Computed values

Crystal & Space group & Case & Theory & Remark & Result \\
\hline
TiSi & Pnma & Zr on Ti's site, rich limits set by the pure elements or spontaneous vacancies, ignoring other compounds & RPBE on r2SCAN geometries & not checked against measurements & solution energy of Zr under Ti-rich conditions, relative to bulk Zr -0.08 eV; solution energy of Zr under Si-rich conditions, relative to bulk Zr -1.56 eV \\
W atom inserted into amorphous HfAl$_{2}$O$_{5}$ & - & +3 charge state, Fermi level at the middle of the gap, averaged over supercells using the most stable site in each & PBEsol on r2SCAN geometries & not checked against measurements; a learned potential made the glass & solution energy referenced to bulk W 2.57 eV; formation energy with μ_W set to the energy of an isolated W atom -6.58 eV \\
Ti$_{2}$N (dititanium nitride) & P4$_{2}$/mnm, tetragonal & Ir at the Ti position & PBEsol on r2SCAN geometries & not checked against measurements & dissolution energy of Ir with elemental bulk Ir and Ti as reference states 2.30 eV \\
ZrSiO$_{4}$ in the amorphous state & - & one Kr atom, most stable location in one simulation box, center-to-nearest-atom distance in undisturbed glass: 2.41 Å, shortest contact: Kr···O 2.69 Å & PBE0-D3(BJ) on r2SCAN+rVV10 geometries & not checked against measurements; a learned potential made the glass & dissolution energy (referenced to the free gas, negative if favorable) 0.77 eV \\
NbN (niobium nitride) & P$\bar{6}$m2, hexagonal & Sn at the N position, chemical potentials bounded by the elemental phases or spontaneous vacancy formation, competing compounds not considered & r2SCAN meta-GGA & not checked against measurements & solution energy of Sn under Nb-rich conditions, relative to bulk Sn 8.78 eV; solution energy of Sn under N-rich conditions, relative to bulk Sn 11.43 eV \\
Ti atom inserted into amorphous Si$_{3}$N$_{4}$ & - & charge 0 e, most stable site in each amorphous cell, cell-averaged & r2SCAN+rVV10 on r2SCAN geometries & not checked against measurements; a learned potential made the glass; the guest binds to a flaw of the glass in some cells; the glass settled further in some cells & solution energy referenced to bulk Ti -0.34 eV; formation energy with μ_Ti set to the energy of an isolated Ti atom -5.22 eV \\
NiAl (nickel monoaluminide) & Pm$\bar{3}$m, cubic & K at the Ni position, chemical potentials bounded by the elemental phases or spontaneous vacancy formation, competing compounds not considered & PBEsol on r2SCAN geometries & not checked against measurements; may not be converged with the cell's size & solution energy of K under Ni-rich conditions, relative to bulk K 6.58 eV; solution energy of K under Al-rich conditions, relative to bulk K 5.46 eV \\
TiSi2 & Cmcm & Nb on Ti's site, rich limits set by the pure elements or spontaneous vacancies, ignoring other compounds & r2SCAN meta-GGA & not checked against measurements & solution energy of Nb under Ti-rich conditions, relative to bulk Nb 0.14 eV; solution energy of Nb under Si-rich conditions, relative to bulk Nb -1.27 eV \\